First-principles data

PET-MAD-S 1.6 (machine-learned potential) predicts that BaMgBiF (P4/nmm, tetragonal) (+2% biaxial strain in the (001) plane) has a strain energy per atom of 3.839 meV atom⁻¹ and a mean biaxial stress (tension positive) of 1.153 GPa. GGA-PBEsol gives MgIn2Se4 (I-4, tetragonal) (remark: doubtful) an εs of 10. SevenNet-l3i5 (machine-learned potential) predicts that CaLaPdZn2 (Imm2, orthorhombic) (+1.2% biaxial strain in the (100) plane) has a strain energy per atom of 1.484 meV atom⁻¹ and a mean biaxial stress (tension positive) of 0.835 GPa. r²SCAN gives NbFeP (F-43m) (on the lattice of NbFeAs) a net magnetization of 0.0 μB per atom. r²SCAN gives WNb2 (P-1, triclinic) (on the lattice of WMo2) a wavenumber of the lowest-lying optical phonon at the Brillouin zone centre (negative if imaginary) of 126.1 cm^-1. GGA-PBEsol gives Sr2Ag2PAs (P-6m2) an isotropic shear modulus μ (Hill approximation) of 37.25 GPa, an aggregate Young's modulus Y (VRH) of 92.50 GPa, a C11 of 140.7 GPa, a C12 of 51.61 GPa, a C13 of 29.05 GPa and a C33 of 72.79 GPa. LDA gives Sn2GeSiO8 (Cmmm) a V/N of 10 Å³ per atom. HISS gives NbMo4Si (Amm2, orthorhombic) a N(E) within ~0.2 eV of EF of 0.559 states/eV per atom. HSE12s gives Rb2AuCl (P4/mmm) a calculated bandgap of 1.6 eV. r²SCAN predicts that Mg2Cd2SeS3 (Pmm2, orthorhombic) has an average electron effective mass of 0.29 m_0. GGA-PBEsol predicts that PtRu (R-3m, rhombohedral) (on the lattice of PtCu) has a ρ(300 K) of 8 micro-ohm cm. WC predicts that PbH2CdO2Cl2 (P3m1, trigonal) has a C13 of 42.35 GPa, a C33 of 66.36 GPa, a C44 of 14.67 GPa, a ν_VRH of 0.380, a longitudinal wave speed cL in a polycrystal of 3.589 km/s and a transverse acoustic velocity vT in polycrystalline form of 1.577 km/s. HSE06 gives CoB (P63/mmc, hexagonal) (on the lattice of IrB) a net magnetization of 0.6 μB per atom. rev-vdW-DF2 gives TlCl2Br (Cm, monoclinic) (at 4.5 GPa) a wavenumber of the lowest-lying optical phonon at the Brillouin zone centre (negative if imaginary) of 29.20 cm^-1. HISS predicts that RbLiTeCl6 (P312) has a V/N of 31 Å³ per atom. GGA-PBEsol gives AgGaS2 (Cc, monoclinic) (remark: doubtful: it relaxed to a cell whose proportions differ from the given one's by over 8%) an isotropic shear modulus μ (Hill approximation) of 21.60 GPa, an aggregate Young's modulus Y (VRH) of 58.93 GPa, a ν_VRH of 0.364, a longitudinal wave speed cL in a polycrystal of 4.595 km/s and a transverse acoustic velocity vT in polycrystalline form of 2.123 km/s. In the lab, AgGaS2 (I-42d) shows a shear modulus of 19 GPa, a Young's modulus of 52 GPa and a Poisson's ratio of 0.37.